Calculated properties

orthorhombic AgAlS2 (silver aluminium sulfide) (#33), (010) slab, 3.9 Å film by PBEsol -> ionization energy 6.3 eV
tetragonal NiPt2Fe (#123), cadmium on the iron site (Cd_Fe), 1 in 8 by PBEsol -> density of states within about 0.4 eV of the Fermi level 0.864 states/eV per atom, spin polarisation near the Fermi level -45.17 %, net spin moment of the cell 33.85 μB, largest spin moment on one atom 3.192 μB
monoclinic Ti4Mg3CaO12 (#6) by PBEsol (remark: doubtful) -> electron effective mass 1.09 electron masses
CsRbOsO4 (I-4) by PBEsol -> elastic constant C33 18.75 GPa, elastic constant C44 2.10 GPa, Poisson's ratio (Hill average) 0.399, longitudinal speed of sound in a polycrystal 2.155 km/s, transverse speed of sound in a polycrystal 0.885 km/s, elastic Debye temperature 100.2 K
orthorhombic Al5ZnSc6 (#65) by HSE06 -> theoretical band gap 0.0 eV
Gd2S3 (Pnma), (001) surface, 7.5 Å film by HSE12 -> theoretical band gap 2.7 eV; vs measured: bulk Gd2S3 (phase not stated): band gap 2.55 eV
tetragonal Al4RhRu3 (#139) by MS-B86bl (remark: doubtful: it includes the strain energy of another functional's geometry) -> formation energy -0.8 eV per atom
rhombohedral AlCr3FeMgO8 (#160), neutral vacant chromium site (Va_Cr), 28-atom cell by PBEsol (remark: not the ground state) -> density of states within about 0.4 eV of the Fermi level 0.477 states/eV per atom, spin polarisation near the Fermi level 17.13 %, net spin moment of the cell 22.7 μB, largest spin moment on one atom 3.570 μB
tetragonal Sn2Nb (101) (#140), 6.5 Å film by PET-OMat-S (machine-learned potential) (remark: doubtful: the cells may differ in a second way, such as a distortion that only some of them made, so their differences needn't come from the stated change) -> surface energy 1.0 J/m²
trigonal Al2Ga6N7P (#156), neutral phosphorus antisite on the nitrogen site (P_N) (site 5 of 7), 48-atom cell, from the pure elements by PBEsol -> formation energy 2.3 eV
TiPt7 (I4/mmm), (100) surface, 5.8 Å film by LDA (remark: doubtful: it includes the strain energy of another functional's geometry) -> surface energy 2.8 J/m²
monoclinic Zr8C3N4 (#12), neutral carbon antisite on the nitrogen site (C_N) (site 3 of 3), 30-atom cell, from the pure elements by r2SCAN -> formation energy 1.7 eV
hexagonal SnAl5Ca2Sr3 (#187), neutral vacant calcium site (Va_Ca), 33-atom cell, from the pure elements by r2SCAN -> formation energy 1.3 eV
hexagonal ZrBe2 (11-20) (#191), 9.5 Å film by HISS (remark: doubtful: it includes the strain energy of another functional's geometry) -> surface energy 2.7 J/m²
Cu3PSe4 (Pmn21), Hg substituting for Cu (site 1 of 2), 16.7% Hg by r2SCAN -> lattice constant a 8.097 Å, lattice constant b 6.657 Å, lattice constant c 6.411 Å, mean distance from the doped site to its 4 nearest neighbours 2.713 Å, change in volume per atom 5.881 %
monoclinic NiPdCoFe3 (#6) by EAM (force field) -> volume 12 Å³ per atom
Y2ZnIn (P4/mmm), (110) surface, 5.1 Å film by PET-MAD-S 1.6 (machine-learned potential) -> surface energy 1.1 J/m²
C49 zirconium disilicide (100), 5.5 Å film by SCAN+rVV10 -> theoretical band gap 0.0 eV; vs measured: bulk ZrSi2 (Cmcm): band gap 0 eV (metallic, no gap)
tetragonal Bi3Mg4K (#123), neutral vacant bismuth site (Va_Bi) (4-fold site), 32-atom cell, from the pure elements by PBEsol (remark: doubtful) -> formation energy 2.0 eV
Ba2Se3 (Cmc21) by PBEsol -> theoretical widest gap near the Fermi level 1.202 eV, theoretical gap between filled and empty levels 1.202 eV
rhombohedral Al12Ni3CoTa8 (#166) by r2SCAN -> formation energy -0.5 eV per atom
hexagonal InAu2La3Mg3 (#189) by MACE-MPA-0 (machine-learned potential) -> elastic constant C44 33.18 GPa, Poisson's ratio (Hill average) 0.326, longitudinal speed of sound in a polycrystal 3.466 km/s, transverse speed of sound in a polycrystal 1.761 km/s, elastic Debye temperature 197.5 K
rhombohedral Cd4KAs3 (#166) by PBEsol -> density of states within about 0.4 eV of the Fermi level 0.088 states/eV per atom
CoPtNi3Al5 (P4mm), Ga substituting for Al (site 5 of 5), 1 in 20 by PET-MAD-S 1.6 (machine-learned potential) -> substitution energy 0.6 eV
orthorhombic Sc3P2 (010) (#62), 5.6 Å film by PBEsol -> surface energy 1.8 J/m²
tetragonal SnAg2Y2 (100) (#127), 11.4 Å film by PBEsol -> work function 3.3 eV
CsCl-type CoTi by PBEsol -> net spin moment of the cell 11.5 μB, largest spin moment on one atom 0.768 μB
tetragonal ordered CaSe0.8Te0.2 (001) (#87), 9.0 Å film by HSE12+SOC -> ionization energy 5.2 eV
cubic BiNiSe (001) (#198), 9.2 Å film by HSE06 -> work function 4.4 eV
tetragonal InRh2Y3 (110) (#123), 9.5 Å film by LDA (remark: doubtful) -> density of states within about 0.2 eV of the Fermi level 0.779 states/eV per atom
orthorhombic ordered MgS0.2Se0.8 (#71), antimony on the sulfur site (Sb_S), 1 in 7 by rSCAN -> net spin moment of the cell 1 μB, largest spin moment on one atom 0.257 μB
monoclinic ordered Zr0.6Ti0.4S2 (#12) by MACE-MPA-0+D3(BJ) (machine-learned potential) -> bulk modulus 45 GPa